Calculated properties

r²SCAN run on Ba3As2P4N8O6 (space group P-1), uniaxially strained by -2.4% along [001] finished: volume = 14 Å³ per atom